First-principles data

TcF6 [R-3] was studied in rVV10, where its volume per atom equals 13.6 A^3/atom.

CrOF2 [P4/mmm, no. 123] was studied in MACE-MPA-0 (machine-learned potential) (remark: not the ground state), where its volume per atom equals 13.8 A^3/atom.

Within GGA-PBEsol, Lu2NiIrAl4 [Amm2, no. 38] is found to have a volume per atom of 17.3 A^3/atom.

VSi [P213, no. 198] was studied in r²SCAN, where its volume per atom equals 13.1 A^3/atom.

Within SevenNet-0 (machine-learned potential), Zn3CdIr4Rh4Al4 [P-43m, no. 215] is found to have a volume per atom of 14.2 A^3/atom.

CrRuP [Pnma, no. 62] (+2.4% (001) biaxial strain) was studied in GGA-PBEsol, where its volume per atom equals 13.1 A^3/atom.

Within r2SCAN+D4+SOC, Xe [P63/mmc, no. 194] is found to have a volume per atom of 62.2 A^3/atom.

Within GGA-PBEsol, TaV4Mo [Cmmm, no. 65] is found to have a volume per atom of 14.2 A^3/atom.

Within GGA-PBEsol, Pd6BiAs [R-3m, no. 166] (uniaxial strain ε = -0.75% along [0001]) is found to have a volume per atom of 15.9 A^3/atom.

Within r²SCAN, Cd4SeSPo2 [Aem2, no. 39] is found to have a volume per atom of 32.2 A^3/atom.

Within PET-MAD-S 1.6 (machine-learned potential), W5Nb [P4/mmm, no. 123] is found to have a volume per atom of 16.3 A^3/atom.

Within GGA-PBEsol, Au2GeTe3 [Imm2, no. 44] is found to have a volume per atom of 29.8 A^3/atom.

ScInGa2N4 [P4/mmm, no. 123] was studied in GGA-PBEsol, where its volume per atom equals 10.9 A^3/atom.

In2GaBSb4 [I-42m] was studied in r2SCAN+SOC, where its volume per atom equals 28.7 A^3/atom.

Cd2Ga2O5 [R3m, no. 160] was studied in PET-OMat-S (machine-learned potential), where its volume per atom equals 13.2 A^3/atom.

Within PET-OMat-S (machine-learned potential), Ti2Pt3Ni3 [Pmmm, no. 47] (uniaxial strain ε = -0.5% along [010]) is found to have a volume per atom of 13.6 A^3/atom.